DFT results

formula	case	method	remark	intrinsic Ec from the steepest slope of the path (forward) [MV/cm]	intrinsic coercive field from the maximum slope of the switching path, backward [MV/cm]
wurtzite-structure AlN with 33.3% of its cation sites occupied by Sc	Al32Sc16N48 SQS (one configuration), (0001) film strained biaxially by -1%, homogeneous +P to -P or reverse switching through the layered hexagonal structure	r2SCAN	the same calculation in r2SCAN+rVV10 missed its lab check; real films switch at far lower fields	27.3	27.3
polar orthorhombic (Pca21) Hf0.5Zr0.5O2 with Al on 12.5% of the cation sites and Ta on 12.5% of the cation sites	stress-free, one SQS (Hf12Zr12Al4Ta4O64), homogeneous switching, polar layers become spacers and spacers become polar	r2SCAN	the same calculation in r2SCAN+rVV10 missed its lab check; real films switch at far lower fields	8.8	5.0
wurtzite-structure Al0.67Sc0.33N containing 4.17 at.% zinc and 4.17 at.% titanium relative to total cations	stress-free, one Al28Sc16Ti2Zn2N48 SQS, homogeneous ferroelectric reversal along the path through the layered-hexagonal nonpolar reference	LDA	the same calculation in r2SCAN+rVV10 missed its lab check; probably an upper bound; real films switch at far lower fields	5.4	4.4
ZrO2 with niobium on 12.5% of its cation sites and charge-compensating vacancies on 3.12% of its cation sites, in the polar orthorhombic Pca2_1 phase	stress-free, single Zr27Nb4O64 special quasirandom structure, collective polarization reversal through the nonpolar tetragonal intermediate	r2SCAN	the same calculation in r2SCAN+rVV10 missed its lab check; the tetragonal structure is distorted; real films switch at far lower fields	8.7	6.2
wurtzite GaN with 12.5% Zn on the cation sublattice compensated by V_N on 4.17% of N sites	stress-free, one Ga42Zn6N46 SQS, homogeneous ferroelectric reversal along the path through the layered-hexagonal nonpolar reference	r2SCAN	the same calculation in r2SCAN+rVV10 missed its lab check; real films switch at far lower fields	42.1	40.1
polar orthorhombic (Pca21) HfO2 with Al on 3.12% of the cation sites, Sc on 3.12% of the cation sites and compensating vacancies on 1.56% of the O sites	stress-free, one quasi-random Hf30AlScO63 cell, uniform polarization reversal with oxygen crossing the cation planes, through Pbcm	PBEsol	the same calculation in r2SCAN+rVV10 missed its lab check; real films switch at far lower fields	19.4	15.3
wurtzite-structure Ga0.75Sc0.25N with 2.08% of its cation sites occupied by Lu	stress-free, one Ga35Sc12LuN48 SQS, homogeneous ferroelectric reversal along the path through the layered-hexagonal nonpolar reference	LDA	the same calculation in r2SCAN+rVV10 missed its lab check; real films switch at far lower fields	23.2	23.0
wurtzite AlN with Sc on 41.7% of the cation sites	(0001) film at -2% biaxial strain, one quasi-random Al28Sc20N48 cell, uniform polarization reversal through the layered hexagonal structure	LDA	the same calculation in r2SCAN+rVV10 missed its lab check; real films switch at far lower fields	22.1	22.3
polar orthorhombic (Pca21) Hf0.5Zr0.5O2 with Gd on 6.25% of the cation sites and compensating vacancies on 1.56% of the O sites	(111) film at -2% biaxial strain, one quasi-random Hf15Zr15Gd2O63 cell, uniform polarization reversal with the polar and spacer layers swapping roles	LDA	the same calculation in r2SCAN+rVV10 missed its lab check; real films switch at far lower fields	7.4	5.7
Mg-substituted polar orthorhombic HfO2 with Mg on 3.12% of cation sites and 1.56% of the O sites vacant to compensate it	(111) film, -2% biaxial strain, Hf31MgO63 SQS cell, homogeneous polarization switching with polar and spacer layers interchanged	r2SCAN	the same calculation in r2SCAN+rVV10 missed its lab check; real films switch at far lower fields	13.0	7.8
Pca2₁ HfO2	coherent (nucleation-free) switching through Pbcm, oxygen shifting across the cation planes, (001) film, +1% biaxial strain	PBEsol	the same calculation in r2SCAN+rVV10 missed its lab check; real films switch at far lower fields	17.6	17.6
polar orthorhombic (Pca21) HfO2 with Sc on 12.5% of the cation sites and Nb on 12.5% of the cation sites	no applied stress, one quasirandom Hf24Sc4Nb4O64 supercell, single-domain homogeneous reversal, Pbcm-mediated, O crossing from one side of the cation planes to the other	LDA	the same calculation in r2SCAN+rVV10 missed its lab check; real films switch at far lower fields	18.5	17.8